First-principles data

We ran harmonic transition-state theory on RPBE//rev-vdW-DF2 on HCOOH* → CHOH* + O* on ethylbenzene-precovered Ru(0001) (1.3 molecules/nm²) (1.59 nm² cell, PhEt: ethylbenzene) (remark: an adsorbed state may be short-lived) and found that its log10 of the reverse rate constant in s⁻¹ at 300 °C, per site at unit coverages is 4.7.

When wurtzite AlN with Sc on 50% of the cation sites, with the dopants confined to every second basal plane (stress-free, Al24Sc24N48 cell, single domain) is calculated with DFT-PBEsol (remark: functionals disagree widely), the 33 component of the piezoelectric stress tensor e is 2.21 C m⁻².

We ran r²SCAN with semicore states on an O atom (bonded to 1 In, 1 Ga and 1 Zn at 1.83 to 2.11 Å) in amorphous In-Ga-Zn oxide (In:Ga:Zn = 1:1:4) (defect-free, quenched sample 3) (remark: such values missed their lab check; a learned potential made the glass) and found that its ¹⁷O quadrupolar coupling constant C_Q is 4.70 MHz.

We ran r²SCAN+rVV10 on the ligand transfer F* + BCl3 → Cl* + BFCl2, which hands Cl to a top In atom (originally bonded to 3 O and 3 F) on bixbyite-structure In2O3(111) fluorinated to 3.4 F per nm² (periodic surface cell, 1.78 nm² in area) and found that its difference in zero-point energy between the transition state and the adsorbed state (TS minus adsorbed) is -0.01 eV, its zero-point vibrational energy correction to the TS energy, with separated reactants as the zero of energy is 0.03 eV, its ZPE correction to the adsorption energy before reaction is 0.05 eV and its zero-point energy correction to the reaction energy, from separated reactants to separated products is 0.03 eV.

We ran RPA@PBEsol//r²SCAN+rVV10 on AlMe2Cl on H-terminated Ge(100)-(2×1) with one H per dimer atom (undissociated, 0.78 molecules/nm²) (remark: not checked against measurements; counts from the monomer, though the vapour can be largely dimers) and found that its ΔE_ads (negative means binding) is -0.55 eV.

We ran DFT-r2SCAN on Al hopping between interstitial positions in hexagonal vanadium nitride (P-6m2) (remark: not checked against measurements) and found that its barrier to long-range 3D migration is 2.38 eV and its transition-state solution energy of Al, highest saddle, vs. elemental bulk Al is 10.87 eV.

When an In atom (with a share of the trapped electrons; neighbours O at 2.10, 2.13 and 2.23 Å; nearest metal Zn at 2.61 Å; 4.19 Å from the defect) at an O vacancy holding one H (charge -1; as H on metal; the missing O was bonded to 3 In and 1 Zn; nearest metals In at 2.2 Å, In at 2.2 Å, Zn at 2.3 Å, In at 2.3 Å and Ga at 3.2 Å) in amorphous mixed oxide of indium, gallium and zinc in the atomic proportions 4:2:3 is calculated with HSE06 on r²SCAN geometries (remark: such values missed their lab check, which had only other elements; a learned potential made the glass; it may ionize in a larger cell; metals trap two of the electrons, and in HSE06 such forms are almost never as stable as charge +1), the ¹¹⁵In quadrupolar coupling constant C_Q is -266 MHz and the EFG asymmetry parameter η is 0.76.

When interstitial Fe (Fe_i) in 4H-silicon carbide (P63mc) (total magnetic moment 2 μB for q = 0 and 1 μB for q = -1) is calculated with HISS (remark: such values missed their lab check), the vertical optical ionization energy, electron to the conduction band, initial charge state -1 is 0.99 eV, the vertical transition energy for radiative hole capture, initial charge state -1 is 2.69 eV and the vertical photoionization energy for hole emission from charge state 0 is 3.65 eV.

We ran DFT-HSE06 on La at the Ti position (La_Ti) in rhombohedral PZT 50/50 (R3m) (remark: this charge state isn't settled) and found that its r_min(La–O), charge state q = +3 is 2.22 angstrom, its La displacement from the ideal lattice site, charge state +3 is 0.18 angstrom, its r_min(La–O), charge state q = -1 is 2.24 angstrom and its La displacement from the ideal lattice site, charge state -1 is 0.07 angstrom.

When the reaction Y-O + H2O → Y-OH + H-O of one molecule with one Y-O bond in amorphous Y2Si2O7 (lowest found in a search over such bonds) is calculated with rev-vdW-DF2 on r²SCAN+rVV10 geometries (remark: the same calculation in r2SCAN+rVV10 missed its lab check on reaction energies; a learned potential made the glass; the search is unsure in glasses with a metal; the attacked bond doesn't fully break), the energy of reaction from the separated gas molecule and glass, negative when energetically favored is -1.46 eV.

We ran DFT-r2SCAN on an In atom (bonded to 5 O; to 6 O without the defect; 2.41 Å from the defect) at interstitial H (charge -1; as a hydroxyl; nearest metals Ga at 2.3 Å, In at 2.4 Å, Ga at 2.4 Å, Ga at 2.6 Å and In at 3.0 Å) in a-InGaZnO4 (remark: such values missed their lab check, which had only other elements; a learned potential made the glass; metals trap two of the electrons, and in HSE06 such forms are almost never as stable as charge +1; includes a lasting rearrangement of the glass) and found that its ¹¹⁵In quadrupolar coupling constant C_Q is 172 MHz and its EFG asymmetry parameter η is 0.61.

When bis(cyclopentadienyl)dimethylhafnium adsorbed on a full inhibitor layer of acetic acid (bound by AcOH + OH* → C2H3O2* + H2O; 3.4 per nm²) on amorphous SiO2 with 4.1 OH per nm² (1.45 nm² cell, gas at 10 Pa) is calculated with transition-state theory on r²SCAN+rVV10 (remark: not checked against measurements; one patch of a glass that a learned potential made; the slab has a lower form; with estimated vibrations), the log10 of the equilibrium fractional coverage of the molecular (non-dissociated) precursor state at 250 °C, ignoring its reactions is -7.1.

We ran harmonic transition-state theory on rev-vdW-DF2 on the reaction MoH2Cp2* → MoH2(cyclo[CCHCHCHCH])(Cp)* + H* on Mo(110) precovered with 1.1 (Cp) per nm² (1.75 nm² cell) (remark: this method missed its lab check on clean surfaces' barriers; may be too fast, as any rise to the separated fragments isn't counted) and found that its log10(reaction probability per collision from the gas) at 300 °C, site blocking by the layer ignored is 0.0.

When the reaction of H3O⁺(aq) with the SnO2 model cluster Sn(OH)3-OSn(OH)3 that hydrolyzes the Sn–O bond (reactants plus 2 explicit H2O, etchant conc. 1 M, hydrolysis route) is calculated with LC-ωPBE-D3(BJ)/SMD//B3LYP-D4 (remark: this method missed its lab check; the metal has fewer neighbors than in many solids, so may react far more easily than its film; the metal may hold too few waters; ωB97M-V's barriers on metals are below measured ones; forms with a further bridge, which can be much lower, were left out), the Gibbs free energy barrier at 25 °C (largest rise from the reactants or any preceding minimum) is 55.6 kJ/mol and the lg(k/s⁻¹) per bond from Eyring theory at 25 °C and c(etchant) = 1 mol/L is 3.0.

We ran r²SCAN+rVV10//rev-vdW-DF2 on cubic HfZn22 (Fd-3m) (remark: not checked against measurements) and found that its enthalpy of formation at 298 K (harmonic approximation) is -0.059 eV per atom.

We ran LAK on r²SCAN geometries on an O atom (bonded to 1 In and 2 Ga; 3.57 Å from the defect) at an O vacancy (charge +2; the missing O was bonded to 2 In and 2 Zn; nearest metals In at 2.0 Å, In at 2.2 Å, Zn at 2.7 Å, Zn at 3.2 Å and Zn at 3.7 Å) in amorphous mixed oxide of indium, gallium and zinc in the atomic proportions 1:3:2 (remark: such values missed their lab check; a learned potential made the glass) and found that its ¹⁷O quadrupolar coupling constant C_Q is 3.95 MHz.

We ran r²SCAN+rVV10 on rescaled rev-vdW-DF2 geometries on the NiSi(010) slab with one W atom substituted at the Si site 5.0 Å below its Ni/Si-terminated surface (c > a > b cell setting) (remark: the same calculation in rev-vdW-DF2 missed its lab check on pure metals) and found that its ΔE_sub (W from W(s), Si to Si(s)) is 3.42 eV.

When the reaction Ta(CH3)3Cl2(g) + 6 SiH3Cl(g) → TaSi2(s) + 3 SiH2Cl2(g) + SiCl2(g) + 9/2 H2(g) + 3 CH4(g) is calculated with CCSD(T) with measured sublimation enthalpies and rev-vdW-DF2's formation energy of the solid, the reaction enthalpy ΔH at T = 298 K is -3.22 eV.

We ran DFT-r2SCAN on Al–vacancy pair on the Y sublattice in cubic Al2Y (Fd-3m) (remark: this method missed its lab check on diffusion in compounds) and found that its effective E_f of the defect in stoichiometric material at 300 °C is 3.53 eV.

We ran r²SCAN-D4/SMD//B3LYP-D4 with no outer waters and a literature proton hydration energy on the aqueous equilibrium [YF4(H2O)3]⁻ ⇌ [YF4(OH)(H2O)2]²⁻ + H⁺ (remark: the same calculation in ωB97M-V/SMD missed its lab check; the method's mean absolute error on like measurements is 4.0 log units) and found that its acidity constant pK_a at 25 °C is 16.0.

We ran ωB97M-V/SMD//B3LYP-D4 on the aqueous oxidation of the Ge-Si bond of Ge(OSiH3)(SiH3)2-SiH3 (a cluster model of SiGe under its native oxide) by peracetic acid (3 further explicit waters, etchant at 1 mol/L, multistep oxidation) (remark: this method missed its lab check; ωB97M-V's barriers for Ge and SiGe are far above those from measured etch rates) and found that its gas-phase electronic term ΔE‡_gas of the Gibbs energy of activation at 25 °C is 19.4 kJ/mol, its continuum solvation contribution to the Gibbs energy of activation at 25 °C is 3.1 kJ/mol, its ZPE contribution to ΔG‡ at 25 °C is 3.5 kJ/mol, its thermal enthalpy contribution to the Gibbs free energy of activation at 25 °C is -2.4 kJ/mol and its entropy term (-TΔS) of the free energy barrier at 25 °C is 60.7 kJ/mol.

When decomposition of adsorbed COH to adsorbed OH and adsorbed atomic carbon on Co/Si-terminated CoSi2(110) is calculated with harmonic transition-state theory on r²SCAN+rVV10//rev-vdW-DF2 (remark: the same calculation in rev-vdW-DF2 missed its lab check on barriers; the surface itself rearranges), the base-10 logarithm of the forward reaction rate constant in s⁻¹ at 200 °C is -1.0, the base-10 logarithm of the forward reaction rate constant in s⁻¹ at 300 °C is 1.4, the base-10 logarithm of the forward reaction rate constant in s⁻¹ at 400 °C is 3.0 and the log10 of the reverse rate constant in s⁻¹ at 300 °C, per site at unit coverages is -7.0.

When fcc potassium is calculated with RPBE, the lattice parameter a is 6.860 angstrom.

We ran a collision-limit estimate on ωB97M-V//PBE0-D3(BJ) with Lindemann falloff on the gas-phase reaction SiCl3N(CH3)2 → SiCl3N(CH2)(CH3) + H (remark: not checked against measurements) and found that its common logarithm of an upper bound to k in s⁻¹ at 300 °C, N2 bath gas at 100 Pa is -17.9.